Calculated properties

| formula | space group | case | method | result |
|---|---|---|---|---|
| hexagonal close-packed zirconium | - | -3.6% biaxial strain parallel to (0001) | PET-MAD-S 1.6 (machine-learned potential) | lowest optical phonon at the zone centre (negative if imaginary) 77.99 cm⁻¹ |
| In₄AsP₃ | Cm | Cm configuration, 46% heteroatomic pairs | GFN1-xTB (tight binding) | volume 26.9 Å³/atom |